Computed values

triclinic GaAlSiO5 (P-1); DFT (r2SCAN); calculated density: 4.42 g/cm³; decomposition energy (negative if stable): 13 meV/atom; atomisation energy per atom: 5.97 eV/atom
Hg2CrO5 (P-1); DFT (r2SCAN); calculated density: 7.23 g/cm³; atomisation energy per atom: 3.44 eV/atom
rhombohedral ordered Ta0.8Nb0.2C (R-3m); DFT (r2SCAN); calculated density: 13.07 g/cm³; decomposition energy (negative if stable): 7 meV/atom; atomisation energy per atom: 8.31 eV/atom; Fermi-level density of states: 0.32 per eV per atom
tetragonal CsSc4Ru2Te (P4/nmm); DFT-PBE; calculated density: 4.47 g/cm³; decomposition energy (negative if stable): 103 meV/atom; atomisation energy per atom: 4.73 eV/atom; Fermi-level density of states: 0.46 per eV per atom
LiBiCr2O8 (I-4); r²SCAN+rVV10; calculated density: 5.25 g/cm³; decomposition energy (negative if stable): 11 meV/atom; atomisation energy per atom: 4.69 eV/atom
tetragonal TiCoGa5 (P4/mmm); DFT (r2SCAN); calculated density: 7.24 g/cm³; decomposition energy (negative if stable): -7 meV/atom; atomisation energy per atom: 3.69 eV/atom; Fermi-level density of states: 0.35 per eV per atom
Heusler Ni2ZrGa (Fm-3m); DFT-PBE; calculated density: 8.07 g/cm³; decomposition energy (negative if stable): 17 meV/atom; atomisation energy per atom: 5.12 eV/atom; Fermi-level density of states: 0.85 per eV per atom
orthorhombic AcNiSi2 (Cmcm); DFT (r2SCAN); calculated density: 7.32 g/cm³; decomposition energy (negative if stable): -2 meV/atom; atomisation energy per atom: 5.08 eV/atom; Fermi-level density of states: 0.44 per eV per atom
hexagonal Hf2S (P63/mmc); DFT (r2SCAN); calculated density: 11.11 g/cm³; atomisation energy per atom: 6.40 eV/atom; Fermi-level density of states: 0.37 per eV per atom [experimental value: density 11 g/cm³ (x-ray)]
orthorhombic La2PdAu (Amm2); DFT (r2SCAN); calculated density: 9.02 g/cm³; decomposition energy (negative if stable): 8 meV/atom; atomisation energy per atom: 4.71 eV/atom; Fermi-level density of states: 0.93 per eV per atom
LiAlO2 (P41212); DFT (r2SCAN); calculated density: 2.63 g/cm³; decomposition energy (negative if stable): 14 meV/atom; atomisation energy per atom: 5.67 eV/atom [experimental value: density 2.55 g/cm³ (γ)]
rhombohedral ordered BeTe0.25Se0.75 (R3m); vdW-DF-cx; calculated density: 4.50 g/cm³; decomposition energy (negative if stable): 33 meV/atom
tetragonal Rb2Zn5O6 (P-4m2); r²SCAN+rVV10; calculated density: 5.30 g/cm³; atomisation energy per atom: 3.60 eV/atom
ScGaO3 (P63/mmc); DFT (r2SCAN); calculated density: 4.92 g/cm³; decomposition energy (negative if stable): 14 meV/atom; atomisation energy per atom: 6.04 eV/atom
rhombohedral NaYS2 (R-3m); r²SCAN+rVV10; calculated density: 3.27 g/cm³; decomposition energy (negative if stable): -150 meV/atom; atomisation energy per atom: 5.06 eV/atom
monoclinic HfZr2 (C2/m); DFT (r2SCAN); calculated density: 8.80 g/cm³; atomisation energy per atom: 5.92 eV/atom; Fermi-level density of states: 0.723 per eV per atom